Computed values

When In1 P1 S4 (space group No. 82) is calculated with PBE, the lattice constant a is 5.849 Å, the lattice constant c is 9.144 Å, the density is 2.910 g/cm³, the mean distance to the nearest neighbour is 2.137 Å, the shortest distance from In to its first shell of neighbours is 2.524 Å and the longest distance from In to its first shell of neighbours is 2.524 Å. When it is measured, a = 5.6 Å (tetragonal) and the density is 3.16 g/cm³ (tetragonal).
When lead tin titanium oxide (Pb₂SnTiO₆) (space group No. 160) is calculated with PBE, the lattice constant a is 5.742 Å, the lattice constant c is 14.20 Å, the density is 8.316 g/cm³ and the mean distance to the nearest neighbour is 2.088 Å.
We ran r²SCAN on As3 In5 N2 (space group No. 160) (+1.6% strain applied along the [0001] axis) and found that its lattice constant a is 3.968 Å, its lattice constant c is 50.75 Å, its density is 5.951 g/cm³, its mean distance to the nearest neighbour is 2.368 Å, its shortest distance from In to its first shell of neighbours is 2.170 Å and its longest distance from In to its first shell of neighbours is 2.679 Å.
When Mo1 S2 Se2 W1 (space group No. 156) is calculated with PBE+D3(BJ), the lattice constant a is 3.214 Å, the lattice constant c is 12.40 Å, the density is 7.513 g/cm³ and the mean distance to the nearest neighbour is 2.448 Å.